Calculated properties

Within MEAM (force field), a (11-20) slab of omega-phase Ti (9.0-Å-thick slab) is found to have a surface formation energy of 2.16 J m⁻². Experimentally, Ti (phase not stated) has a mean surface energy of 1.7 J/m² (high temperature, printed temperature unit doubtful).
Within PBEsol, the (11-20) surface of In2CTe (R3m) (5.9 Å film) is found to have a surface formation energy of 0.66 J m⁻².
Within r2SCAN+rVV10, a (11-20) slab of O3-NaCoO$_{2}$ (10.1-Å-thick slab) is found to have a surface formation energy of 2.28 J m⁻².
Within LDA, the (10-10) surface of BaCu (P63/mmc) (3.9 Å film) (remark: doubtful: it includes the strain energy of another functional's geometry) is found to have a surface formation energy of 0.93 J m⁻².